Within PET-OMat-S (machine-learned potential), a neutral missing silicon atom (v_Si) (site 4 of 7) in Si7C3Ge4 [R3m, No. 160] (relative to the pure elements, supercell of 42 atoms) is found to have a formation enthalpy of 1.09 eV. A silver dopant on an iron site (Ag_Fe) in iron indium sulfide (FeIn2S4) [I41/amd, No. 141] (1/4 substitution) was studied in GGA-PBE, where its substitution energy equals 0.01 eV. A substitutional copper atom (Cu_Au) in gold (Au) (1/27 substitution) was studied in vdW-DF (remark: doubtful: it includes the strain energy of another functional's geometry), where its substitution energy equals 0.03 eV. Within r²SCAN+rVV10, HfTiSe2Te2 [Pm, No. 6] (remark: doubtful: it includes the strain energy of another functional's geometry) is found to have an E_form of -1.15 eV per atom. PdPtSbSn [P3m1, No. 156] was studied in RPBE, where its electronic density of states near the Fermi level (within about 0.2 eV) equals 0.442 states/eV per atom and its Fermi-surface average of vF equals 7.106 10⁵ m/s. Within GGA-PBE, a neutral missing magnesium atom (v_Mg) in MgZnGe2O6 [Pmc21, No. 26] (40-atom supercell) is found to have a total spin moment per cell of 2 μ_B and a maximum site-projected spin moment of 0.282 μ_B. Within PET-OMat-S (machine-learned potential), an aluminum dopant on an indium site (Al_In) (site 1 of 3) in indium gallium nitride In3Ga2N5 [Cm, No. 8] (1/9 substitution) is found to have a substitution energy of -2.86 eV. An atomically thin sheet of zirconium tin selenide ZrSn3Se8 [P-3m1, No. 164] (2 monolayers) was studied in LDA, where its ionization potential equals 6.25 eV. Within HSE06@PBE, a neutral O vacancy (site 1 of 3) in Ta2O5 [Pbam] (28-atom cell) is found to have a theoretical largest eigenvalue gap in the neighborhood of the Fermi level of 3.583 eV and a theoretical energy of the lowest unoccupied state relative to the highest occupied state of 1.108 eV. In experiments on undoped Ta2O5 (phase not stated), the band gap is 4.2 eV (300 K). GeSi2 [Pm] was studied in LDA, where its theoretical largest eigenvalue gap in the neighborhood of the Fermi level equals 0.451 eV and its theoretical energy of the lowest unoccupied state relative to the highest occupied state equals 0.451 eV. Within r²SCAN, a nitrogen dopant on a carbon site (N_C) (next to 3 Ti and 3 V) in titanium vanadium aluminum carbide Ti3VAl2C2 [P3m1, No. 156] (25% N-doped) is found to have a cell parameter a of 2.999 Å, a unit-cell parameter c of 13.54 Å, a ⟨d⟩ from the doped site to its 6 NNs of 2.056 Å and a ΔV_atom/V_atom of -0.900 %. Within GGA-PBE, a neutral native gallium interstitial (Ga_i) in gold gallium telluride AuGaTe2 [P3m1, No. 156] (relative to the pure elements, supercell of 36 atoms) (remark: doubtful: it includes the strain energy of another functional's geometry) is found to have a formation enthalpy of 0.52 eV.